Computed values

- LiZnBeAlS4 in I-4, (101) surface: DFT-r2SCAN surface energy σ 0.63 J/m2
- Cd4ZnS5 in R3m, (11-20) surface: DFT-r2SCAN surface energy σ 0.43 J/m2
- Ge₉Sn in P2/c, #13, (211) surface: r2SCAN+rVV10 (remark: perhaps lowered by a distortion) surface energy σ 1.19 J/m2
- GeSi in P6̄m2, #187, (101̄0) surface: r2SCAN+rVV10 (remark: may be polar) surface energy σ 1.26 J/m2
- chalcopyrite BeGeP₂, (102) surface: DFT-r2SCAN surface energy σ 1.18 J/m2
- F₂HInK₂S₂ in C222₁, #20, (100) surface: r2SCAN+rVV10 (remark: may be polar) surface energy σ 1.30 J/m2
- Ca5Si3 in I4/mcm, (112) surface, another cut: DFT-r2SCAN surface energy σ 0.81 J/m2
- Zr6Ta2C7 in Fm-3m, (100) surface: DFT-r2SCAN surface energy σ 1.69 J/m2